Formula & Space group & System & Theory & Result \\
\hline
In₅Br₄I & C2/m, monoclinic & under +3.6% shear between [001] and [010] & DFT-r2SCAN & calculated band gap 1.41 eV \\
Ba₃In₂Bi₄ & C2/m, monoclinic & uniaxial strain ∥ [001]: +1% & DFT-r2SCAN & lattice constant a 18.01 Å; lattice constant b 4.887 Å; lattice constant c 8.491 Å; density 6.940 g/cm³; mean distance to the nearest neighbour 3.202 Å; shortest distance from In to its first shell of neighbours 2.967 Å \\